At the r2SCAN+rVV10 level, the reaction O-AlEt2* + N2H4 → O-AlEt(NHNH2)* + C2H6 (co-reactant's ligand exchange; following O-H* + AlEt3 → O-AlEt2* + C2H6; the grafted Al is bonded to one O and one OH of the surface) on α-cristobalite SiO2(101) with 4.9 single silanols per nm² (1.63 nm² cell) shows a vacuum-referenced highest occupied level of the reacted slab once any volatile product has desorbed of -5.82 eV, an E_LUMO of the reacted slab vs. vacuum (any gas-phase product removed) of -1.14 eV and a change in slab dipole per cell along the outward normal from before to after the step, once any volatile product has left of 0.63 e Å.